Q: What does r2SCAN-D4//ωB97X-D3(BJ) give for the product complex of the gas-phase ligand exchange TiF4 + Al(N(CH3)2)3 → Ti(N(CH3)2)F3 + Al(N(CH3)2)2F (singlet state) (remark: not checked against measurements)?
A: The H − H(separated reactants) at 298 K is -212.1 kJ mol⁻¹.

Task: estimate the LAK on r2SCAN geometries result for an O atom (bonded to 1 In and 2 Ga; 2.96 Å from the defect) at interstitial H (charge -1; as a hydroxyl; nearest metals In at 2.5 Å, Ga at 2.5 Å, Ga at 2.6 Å, Zn at 2.6 Å and In at 3.1 Å) in amorphous InGaZnO4 of low density (5.53 g/cm³) (remark: such values missed their lab check; a learned potential made the glass; metals trap two of the electrons, and in HSE06 such forms are almost never as stable as charge +1; includes a lasting rearrangement of the glass; the sign means little, as η is near 1).
Answer: nuclear quadrupole coupling constant C_Q of ¹⁷O 4.40 MHz